With PBEsol, we obtain for InSc2Y2N5 in Immm an effective mass of electrons of 0.29 m0.

Calculations on PtBaSe6 in P-1 with PBEsol yield an effective mass of electrons of 0.40 m0.

With r²SCAN, we obtain for NaSr2InI4Br2 in P1 an effective mass of electrons of 0.98 m0.

Calculations on CsRbMg2Bi2 in P4mm with r²SCAN yield an effective mass of electrons of 0.10 m0.